Formula; Space group; System; Functional; Result; experimental value
B1 silver monochloride; -; Hg(Ag), 1 in 16; optB88-vdW; "computed HOMO-LUMO energy gap ΔE_HL 0.000 eV; computed largest E_g near the Fermi energy 0.218 eV"; undoped AgCl (rock-salt, Fm-3m): band gap 3.3 eV (indirect)
ilmenite-type ZnSnO3; R-3; C substituting for Zn, 1 in 8; PBE0; computed HOMO-LUMO energy gap ΔE_HL 2.241 eV; -